Computed values

We ran PET-OMat-S (machine-learned potential) on the Ag_P⁰ defect (3-fold site) in calcium silver zinc phosphide Ca₃Ag₂Zn₂P₄ (P-3m1) (33-atom supercell, referenced to the pure elements) and found that its energy of formation is 2.69 eV.
We ran r2SCAN meta-GGA on the Vac_In⁰ defect (next to 4 In and 8 Ti) in Ti-In compound Ti₅In₃ (Cmmm) (supercell size: 32 atoms, chemical potential limit: In-rich) and found that its energy of formation is 2.10 eV.
When the Re_Li⁰ defect in lithium rhenium oxide LiReO₃ (R3c) (40-atom supercell, referenced to the pure elements) is calculated with DFT (PBEsol), the energy of formation is 4.18 eV.
We ran r2SCAN meta-GGA on the Vac_Au⁰ defect in calcium gold silicide CaAu₂Si₂ (I4/mmm) (25-atom supercell, referenced to the pure elements) and found that its energy of formation is 0.90 eV.
We ran SevenNet-l3i5 (machine-learned potential) on the Vac_Rb⁰ defect (16-fold site) in rubidium nickel arsenide Rb₂NiAs₂ (Cmcm) (30-atom supercell, referenced to the pure elements) and found that its energy of formation is 0.65 eV.
When the Nᵢ⁰ defect in Co-Al compound CoAl₂ (P4/mmm) (supercell size: 24 atoms, chemical potential limit: Al-rich) is calculated with HSE06 hybrid DFT (remark: doubtful: it includes the strain energy of another functional's geometry), the energy of formation is -0.14 eV.
We ran HSE06 hybrid DFT on the Ge_Si⁰ defect (3-fold site) in Si₆C₅Ge (C222) (72-atom supercell, referenced to the pure elements) (remark: doubtful: it includes the strain energy of another functional's geometry) and found that its energy of formation is 0.94 eV.
When the Vac_O⁰ defect (site 6 of 6) in magnesium cadmium zinc oxide MgCd₃Zn₂O₆ (Cm) (24-atom supercell, referenced to the pure elements) is calculated with HSE06 hybrid DFT (remark: doubtful: it includes the strain energy of another functional's geometry), the energy of formation is 3.08 eV.
We ran PET-OMAD-S (machine-learned potential) on the Nb_Rh⁰ defect in Nb-Rh-Cu compound NbRhCu₄ (F-43m) (24-atom supercell, referenced to the pure elements) and found that its energy of formation is 1.54 eV.
We ran PET-MAD-S 1.6 (machine-learned potential) on the Cᵢ⁰ defect in Nb-Pd compound Nb₅Pd₂ (I4/mmm) (supercell size: 35 atoms, chemical potential limit: Nb-rich) and found that its energy of formation is -0.98 eV.
We ran HSE06 hybrid DFT on a neutral Te vacancy (site 2 of 2) in Zr2Te (C2/m) (36-atom cell, Zr-rich) (remark: doubtful: it includes the strain energy of another functional's geometry) and found that its energy of formation is 1.48 eV.
When the Vac_Al⁰ defect in Hf-Pd-Al compound HfPd₆Al (P4/mmm) (32-atom supercell, referenced to the pure elements) is calculated with r2SCAN meta-GGA, the energy of formation is 3.71 eV.